crystal & space group & system & functional & remark & hole eff. mass (directional harmonic avg.) [m_0] \\
\hline
Sc3InAl2N6 & Cm & +1.5% biaxial strain in the (001) plane, other dimensions held & LDA & doubtful & 0.612 \\
In3AlN4 & Pm & +1.5% biaxial strain in the (100) plane, other dimensions held & optB88-vdW & - & 0.160 \\